First-principles data

r2SCAN meta-GGA gives a free-standing 1.28 nm diameter [110] nanowire of Al3Hf in I4/mmm (D022 structure, 42 atoms per repeat, as Al31Hf11) a mean bond-length relaxation (d_relaxed − d_ideal)/d_ideal from the ideal cut of -1.2 % and a maximum transverse internuclear separation d_max in the wire of 11.4 angstrom.
r2SCAN meta-GGA gives a free-standing wire, 1.15 nm across and running along [100], of OsSi in Pm-3m (24 atoms per repeat, as Os12Si12) (remark: magnetic here, unlike the bulk, perhaps spuriously) a mean bond-length relaxation (d_relaxed − d_ideal)/d_ideal from the ideal cut of -1.2 % and a maximum transverse internuclear separation d_max in the wire of 11.1 angstrom.
r2SCAN meta-GGA predicts that a free-standing wire, 0.62 nm across and running along [110], of Al2Sc in Fd-3m (9 atoms per repeat, as Al6Sc3) (remark: magnetic here, unlike the bulk, perhaps spuriously) has a mean bond-length relaxation (d_relaxed − d_ideal)/d_ideal from the ideal cut of -3.1 % and a maximum transverse internuclear separation d_max in the wire of 4.6 angstrom.
r2SCAN meta-GGA gives a free-standing wire, 1.03 nm across and running along [100], of ZrN in Fm-3m (32 atoms per repeat, as Zr16N16) a mean bond-length relaxation (d_relaxed − d_ideal)/d_ideal from the ideal cut of -1.0 % and a maximum transverse internuclear separation d_max in the wire of 9.4 angstrom.
r2SCAN meta-GGA predicts that a free-standing wire, 2.33 nm across and running along [100], of NiAl in Pm-3m (104 atoms per repeat, as Al52Ni52) has a mean bond-length relaxation (d_relaxed − d_ideal)/d_ideal from the ideal cut of -0.5 % and a maximum transverse internuclear separation d_max in the wire of 22.8 angstrom.
r2SCAN meta-GGA predicts that a free-standing 1.25 nm diameter [0001] nanowire of Pt2Al3 in P-3m1 (40 atoms per repeat, as Al24Pt16) has a mean bond-length relaxation (d_relaxed − d_ideal)/d_ideal from the ideal cut of -1.0 % and a maximum transverse internuclear separation d_max in the wire of 11.9 angstrom.
r2SCAN meta-GGA predicts that a free-standing wire, 1.3 nm across and running along [100], of HfSi2 in Cmcm (30 atoms per repeat, as Hf10Si20) (remark: partly reconstructed from the ideal cut) has a mean bond-length relaxation (d_relaxed − d_ideal)/d_ideal from the ideal cut of -0.6 % and a maximum transverse internuclear separation d_max in the wire of 11.7 angstrom.
r2SCAN meta-GGA gives a free-standing 0.77 nm diameter [111] nanowire of Nb3Al in Pm-3n (24 atoms per repeat, as Al6Nb18) (remark: magnetic here, unlike the bulk, perhaps spuriously) a mean bond-length relaxation (d_relaxed − d_ideal)/d_ideal from the ideal cut of -3.2 % and a maximum transverse internuclear separation d_max in the wire of 6.6 angstrom.
r2SCAN meta-GGA gives a free-standing 0.46 nm diameter [110] nanowire of PtAl2 in Fm-3m (4 atoms per repeat, as Al3Pt) a mean bond-length relaxation (d_relaxed − d_ideal)/d_ideal from the ideal cut of -5.7 % and a maximum transverse internuclear separation d_max in the wire of 3.5 angstrom.